Simulation summary

formula; symmetry; system; functional; ionization potential [eV]
chalcopyrite ZnGeP2; I-42d; (110) surface, 5.8 Å film; DFT-PBE; 5.4
ordered CdS0.5Se0.5(11-20); P3m1; 6.4 Å film; PBE+D3(BJ); 5.9